Simulation summary

According to SevenNet-0 (machine-learned potential), BaMgAs2 in P-6m2 has a second-order elastic constant C44 of 8.47 GPa, a Poisson's ratio (Voigt–Reuss–Hill average) of 0.358, a longitudinal acoustic velocity (polycrystalline average) of 3.499 km/s, a transverse acoustic velocity vT in polycrystalline form of 1.643 km/s and an elastic-constant Debye temperature TD of 180.6 K.

At the PET-OMat-S (machine-learned potential) level, CoNiSn2 in P-3m1 shows a second-order elastic constant C44 of 76.29 GPa, a Poisson's ratio (Voigt–Reuss–Hill average) of 0.328, a longitudinal acoustic velocity (polycrystalline average) of 4.466 km/s, a transverse acoustic velocity vT in polycrystalline form of 2.261 km/s and an elastic-constant Debye temperature TD of 291.5 K.